DFT results

- V2Re (P-3m1): r²SCAN ΔEf -0.38 eV per atom
- In2AlN2Sb (P3m1): PBEsol volume per atom 18.6 Å^3/atom